With PBE+D3(BJ), we obtain for In2Ga4AlP7 (No. 44) an electron effective mass of 0.24 m_e.
With rVV10, we obtain for Pb2TiSnO6 (No. 99) (uniaxially strained by +2% along [110]) an a of 3.958 angstrom, a ⟨dNN⟩ of 2.077 angstrom, a shortest bond length from Sn to its first coordination sphere of 1.980 angstrom and a maximum first-shell Sn–neighbour separation r_max of 2.079 angstrom.